| Formula | Symmetry | System | Method | Integrated spin magnetization in the atom's Voronoi volume [electrons] |
|---|---|---|---|---|
| diamond cubic Si | Fd-3m | defect pair of a substitutional Al dopant and the Cr interstitial (Al_Si–Cr_i), charge +1, spin 2, about Cs symmetry, nucleus: Si with 4 Si at 2.33 to 2.36 Å, 4.88 Å from the atom with the most spin | PBEsol on HSE06 geometries | 0.026 |